Calculated properties

B2GP-PLYP-D3(BJ)//ωB97X-D3(BJ) gives the appearance of H⁺ from gaseous Ti(O)H₂ under electron impact (co-products: Ti(O)H + 2 e⁻) (remark: not checked against measurements) an E_th (thermochemical, 0 K) of 16.27 eV. r2SCAN-D4//ωB97X-D3(BJ) predicts that the gas-phase dissociative electron attachment e⁻ + GaCl2(NMe3) → GaCl2⁻ + NMe3 (remark: not checked against measurements) has an E_th (thermochemical, 0 K) of -1.70 eV.